| crystal | space group | system | functional | remark | result | lab value |
|---|---|---|---|---|---|---|
| NbWAs2P2 | Cm | ε = +3% along [001], all other strain components zero | PET-OMat-S (machine-learned potential) | - | strain energy E_s 11.49 meV per atom; stress along the uniaxial loading direction (positive for tension) 7.244 GPa | - |
| MgZnO2 | P3m1 | P3m1 order with 33% unlike pairs | DFT-PBE | - | density 4.120 g cm⁻³; mean nearest-neighbour (NN) spacing 1.995 angstrom; a-axis length 3.297 angstrom; lattice parameter c 15.63 angstrom | - |
| BaPbHf2O6 | P4/mmm | -1.5% isotropic strain within the (001) plane | MACE-MPA-0 (machine-learned potential) | without LO-TO splitting | highest-frequency Γ mode without LO–TO splitting 708 cm-1 | - |
| CaZnNI | R3m | - | DFT-PBE | - | atomic volume 20 Å³ per atom | - |
| MnFePt | Fmm2 | - | MACE-MPA-0 (machine-learned potential) | - | VRH shear modulus G 70.08 GPa; polycrystalline Young's modulus (Hill) 177.2 GPa; frequency of the highest optical mode at Γ in the computed cell 210.8 cm-1; VRH Poisson's ratio 0.264; polycrystalline longitudinal elastic wave velocity v_l 4.225 km/s; v_t (polycrystal) 2.392 km/s | - |
| C54 TiGe2 | Fddd | -2.25% biaxial strain in the (001) plane | DFT-r2SCAN | - | computed band-gap energy 0.0 eV | unstrained TiGe2 (Fddd): band gap = 0 eV (metallic, no gap) |
| TiSiO4 | Cmmm | - | DFT-PBEsol | - | computed minimum vertical band gap 1.046 eV | - |
| Mg2Cd4Se3Te3 | P3m1 | with the lattice vectors of Mg2Zn4Se3Te3 | DFT-r2SCAN | - | CBM effective mass 0.16 m₀ | - |
| InAlN2 | P3m1 | uniaxial [0001] strain of +3% | PBE0@PBE | - | computed band-gap energy 2.1 eV | Al0.5In0.5N (alloy, wurtzite, P63mc): optical gap = 2.56 eV (film, sputtered on sapphire, degenerate n-type 10^20-10^21 cm-3, Burstein-Moss shifted) |
| YAl3N4 | Cmmm | - | DFT-PBE | - | density 4.620 g cm⁻³; mean nearest-neighbour (NN) spacing 2.094 angstrom; a-axis length 6.143 angstrom; length of lattice vector b 8.576 angstrom; lattice parameter c 3.082 angstrom; ⟨d⟩ from the Al site to its 6 NNs 2.130 angstrom | - |
| LaLuO3 | P3m1 | - | SevenNet-l3i5+D3(BJ) (machine-learned potential) | without LO-TO splitting | highest-frequency Γ mode without LO–TO splitting 517 cm-1 | - |
| CdFeTe2 | P-4m2 | +1% isotropic strain within the (001) plane | DFT-PBE | - | atomic volume 32 Å³ per atom | - |
| BeCo2Ge | Fm-3m | - | DFT-PBEsol | - | atomic volume 10 Å³ per atom | - |
| CdSnO3 | C2/m | -0.8% biaxial strain in the (100) plane | DFT-PBEsol | - | strain energy E_s 1.020 meV per atom; average in-plane normal stress (+ tensile, − compressive) -1.259 GPa | - |
| PbSi5N8 | I-4 | - | PBE+D3(BJ) | doubtful: it includes the strain energy of another functional's geometry | formation enthalpy -0.7 eV/atom | - |
| AgCd2FeTe4 | Cm | - | SevenNet-l3i5 (machine-learned potential) | - | formation enthalpy -0.2 eV/atom | - |